Simulation summary

Al(C2H5)Cl2 adsorbed on Al-terminated θ-CuAl2(001) by rev-vdW-DF2 (remark: this method missed its lab check on binding energies) -> adsorption Gibbs free energy ΔG_ads(T, p) at T = 200 °C and p = 10 Pa, harmonic approximation -0.36 eV, adsorption Gibbs free energy ΔG_ads(T, p) at T = 300 °C and p = 10 Pa, harmonic approximation -0.09 eV, adsorption Gibbs free energy ΔG_ads(T, p) at T = 400 °C and p = 10 Pa, harmonic approximation 0.18 eV
α-quartz SiO2, complex of a F-for-O substitution and a H interstitial, charge 0, C1 symmetry, local vibrational mode: the 3rd highest of 4, mainly a stretch of Si-F, in a phonon gap by r²SCAN (remark: its lab check passed, but had no case like this) -> harmonic wavenumber ν̃ 926 cm⁻¹, harmonic frequency with one ²⁸Si atom 1.58 Å from the defect's F replaced by ³⁰Si 913 cm⁻¹
Sr-substituted m-phase Hf0.75Zr0.25O2 (P21/c) with a Sr cation fraction of 6.25% and a compensating O-vacancy fraction of 3.12%, stress-free, one quasi-random Hf23Zr7Sr2O62 cell by r2SCAN+rVV10 -> effective coordination number (ECN) of O 3.3, average bond distance of O to its bonded neighbors 2.129 Å
gas-phase ion-pair formation e⁻ + LaEtCl2 → LaCl2⁺ + C2H5⁻ + e⁻ by CCSD(T)//ωB97X-D3(BJ) (remark: not checked against measurements) -> Eth (thermochemical, 0 K) 8.90 eV
Mn at the Σ3 (111)[1-10] symmetric tilt grain boundary in bcc Mo, substituting for Mo, 1.45 solute atoms per nm² by r2SCAN + Landauer transport (remark: this method missed its lab check on pure metals' clean boundaries; what a magnetic solute adds depends strongly on the functional; the functionals differ on the solute's moment; may not be converged) -> RA_↑ 1.59 fΩ m², specific resistance of the spin-down channel 1.59 fΩ m²
BPSG with an atomic ratio B:P:Si = 3:2:14 (modeled as Si28B6P4O75), reaction B-O + H2 → B-H + H-O of one molecule with one B-O bond, at one 1.37 Å bond picked as typical, with the attacked B bonded to 3 O, and the leaving O to 1 B and 1 Si at an angle of 138° to the bond by transition-state theory on r2SCAN+rVV10 (remark: not checked against measurements; the glass is a bond-switching model; may be several orders of magnitude too high; no tunnelling or back reaction) -> log10 rate coefficient (s⁻¹, molecule already at the bond, 25 °C) -27.1, log10 per-bond rate (s⁻¹, equilibrated with 1 bar of gas, 25 °C) -31.0
monolayer MoS2, one impact of a neutral 15 eV Ar atom, incident along the normal, aimed at a point 0.1 Å from the highest atom, which is S, on a line that passes 0.10 Å from S at the top and 1.73 Å from Mo 1.6 Å below the top, slab at 0 K, depths below the host's highest atom, negative above it by r2SCAN molecular dynamics (remark: one trajectory, not a mean) -> projectile kinetic energy at 94.8 fs 0.87 eV, projectile kinetic energy at 124.6 fs 1.18 eV, projectile kinetic energy at 150 fs 1.20 eV
polar orthorhombic (Pca21) HfO2 with Ca on 3.12% of the cation sites and compensating vacancies on 1.56% of the O sites, stress-free, one quasi-random Hf31CaO63 cell by r²SCAN (remark: not checked against measurements) -> a-axis lattice parameter 5.251 Å, b-axis length 5.034 Å, c-axis lattice constant 5.079 Å
coherently strained In0.5Al0.5As on In0.5Ga0.5As(001), In atom (bonded to 4 As at 2.62 Å; 2.2 Å into the In0.5Ga0.5As from the interface) in a stack by HSE (remark: one small model of the interface; the alloy is an ordered stand-in) -> IAO partial charge on In in the ground state 0.24 e
gas-phase reaction BH2N(C(CH3)(NCH(CH3)2))(CH(CH3)2) → BH2N(C(CH3)(NCHCH3))(CH(CH3)2) + CH3 by r2SCAN+rVV10//PBE0-D3(BJ) (remark: not checked against measurements) -> heat of reaction, ΔH, at 298 K 283.3 kJ mol⁻¹
neutral THF loss from gaseous Ni(CO)2(thf) upon electron attachment to give Ni(CO)2⁻, thf: tetrahydrofuran by PBE0-D3(BJ)//ωB97X-D3(BJ) (remark: not checked against measurements; the double hybrid and the other functionals disagree) -> Eth (thermochemical, 0 K) 0.06 eV
Cu (Fm-3m, no. 225), solute element In at the (111)-oriented free surface, unreconstructed, with the B step (close-packed, with a triangular microfacet), on the vicinal (332) surface with terraces 11.7 Å wide, one In per 7.6 Å of step, with In in place of a top-layer Cu atom in the terrace's middle by GGA-PBEsol -> perpendicular distance d⊥ above the bulk-terminated terrace 0.58 Å, minimum In-Cu distance 2.63 Å
TS3 (Si(OSiH3)(OH)2-OSiH3 + HF, Si–O cleavage path, SiO2 cluster model, aq.), 4 further explicit waters, etchant at 1 mol/L, associative path; at this point: Si-O breaks by B3LYP-D4/C-PCM -> Si–O distance to the leaving group 2.141 Å, imaginary frequency magnitude 67 cm⁻¹
Si (Fd-3m), in uniaxial strain normal to (110), lateral lattice held by GGA-PBEsol -> σ_true (tension, ε = 18%) 20.1 GPa, σ_true (tension, ε = 21%) 21.3 GPa, σ_true (tension, ε = 24%) 21.9 GPa, σ_true (tension, ε = 27%) 22.0 GPa, σ_true (tension, ε = 30%) 21.9 GPa, σ_true (tension, ε = 33%) 21.3 GPa
clean (0001) facet of Co, reaction Ru(EtCp)2 → C14H17Ru* + H* (by C-H scission; Ru(EtCp)2 = bis(ethylcyclopentadienyl)ruthenium), 0.84 nm² cell by r2SCAN+rVV10 (remark: this method missed its lab check on barriers; a lower, reacted state exists; crowded by its periodic images; the saddle may be that of another motion) -> reaction barrier from the adsorbed state 0.69 eV
zinc-blende BN, As-for-B substitution by DD-RSH-CAM -> (+/2+) CTL above the VBM 4.52 eV, (+/2+) CTL below the CBM 2.02 eV, (0/+) CTL above the VBM 4.88 eV, (0/+) CTL below the CBM 1.66 eV
aqueous [Fe(C4H5NO2)(OH)(H2O)4]²⁺, octahedral, sextet, ligand bound by 1 carbonyl O, protonated at amide N; ligand, in any protonation state: succinimidate by ωB97M-V/SMD//B3LYP-D4 with no outer waters -> Wiberg bond order from Fe to the ligand's carbonyl O 0.24, WBO(Fe–OH) 0.67, lowest Fe–H2O bond order (Wiberg) 0.17, maximum Fe–OH₂ Wiberg bond index 0.22
gaseous SnEt2Cl, name: chlorodiethyltin by ωB97M-V//ωB97X-D3(BJ) -> Sn-centred 5p character of the orbital holding the additional electron in the structurally relaxed anion 47 %, Sn-centred 5s character of the orbital holding the additional electron in the structurally relaxed anion 21 %, C-centred 2p character of the orbital holding the additional electron in the structurally relaxed anion 18 %, Cl-centred 3p character of the orbital holding the additional electron in the structurally relaxed anion 5 %, H-centred 1s character of the orbital holding the additional electron in the structurally relaxed anion 4 %, RMS radius of the excess-electron orbital in the relaxed anion 2.1 Å
orthorhombic Pca2_1 ZrO2 with La and Ga on 6.25% and 6.25% of the cation sites and compensating V_O on 3.12% of the O sites, stress-free, one quasi-random Zr28La2Ga2O62 cell, single domain, axis 1 the long one and 3 along the polarization as counted from fluorite by HSE (remark: not checked against measurements; the polar phase is strongly distorted) -> elastic tensor component C44 55 GPa, elastic tensor component C55 35 GPa, elastic tensor component C66 64 GPa
aqueous cleavage of the Si-N bond of Si(NH2)2(OH)-NHSiH3 (a cluster model of silicon nitride) by water (helped by acetic acid), 3 further explicit waters, etchant at 1 mol/L, associative path by r2SCAN-D4/SMD//B3LYP-D4 (remark: this method missed its lab check; in ωB97M-V/SMD it lies below a neighboring minimum, so is no barrier from that side) -> Gibbs free energy change from the isolated reactants to the second transition state (hydrogen transfer) at 25 °C -6.0 kJ mol⁻¹, ΔG(TS5) vs. separated reactants (H transfer, 25 °C) -28.8 kJ mol⁻¹
amorphous indium gallium zinc oxide with an atomic ratio of In:Ga:Zn = 10:1:1, O atom (bonded to 2 In and 1 Ga; 3.00 Å from the defect) at an O vacancy (charge +2; the missing O was bonded to 3 In; nearest metals In at 2.3 Å, In at 2.5 Å, In at 3.0 Å, In at 3.2 Å and In at 3.5 Å) by LAK on r2SCAN geometries (remark: such values missed their lab check; a learned potential made the glass) -> ¹⁷O NMR quadrupolar coupling parameter C_Q 5.02 MHz
HBr adsorbed on hydroxylated wurtzite ZnO(10-10), with 3.0 terminal OH, 3.0 bridging OH and 3.0 H2O per nm², coverage 0.75 per nm², reacted: split into Br (unbound) and H (on O), 1 Br-H bond opened by rev-vdW-DF2//r2SCAN+rVV10 (remark: not checked against measurements) -> reactive adsorption energy E_ads vs. gas-phase adsorbate (more negative = stronger binding) -1.19 eV
amorphous indium gallium zinc oxide with an atomic ratio of In:Ga:Zn = 1:1:4, Zn atom (bonded to 4 O; to 5 O without the defect; 2.30 Å from the defect) at interstitial H (charge +1; as a hydroxyl; nearest metals Zn at 2.3 Å, Ga at 2.5 Å, Zn at 2.5 Å, In at 2.6 Å and Zn at 2.9 Å) by r²SCAN (remark: such values missed their lab check; a learned potential made the glass; includes a lasting rearrangement of the glass) -> ⁶⁷Zn quadrupole coupling C_Q (eQV_zz/h) 19.1 MHz, ηQ 0.89
dissociation of gaseous RhCl(OH) into RhCl and OH by r2SCAN-D4//ωB97X-D3(BJ) (remark: not checked against measurements) -> dissociation energy at 0 K 3.20 eV